Computed values

r2SCAN predicts that chemically disordered fcc Cu₀.₈₃₃Ga₀.₁₆₇ has an average net Bader charge of Cu of -0.04 e and an average net Bader charge of Ga of 0.20 e.